Simulation summary

Q: What does RPBE give for B diffusion along the Σ13 (510)[001] symmetric tilt grain boundary in bcc W (remark: the same calculation in r2SCAN missed its lab check)?
A: The energy of B in the substitutional position above its ground-state configuration there is 2.49 eV and the energy difference between interstitial B and the most stable state of B there is 0.00 eV.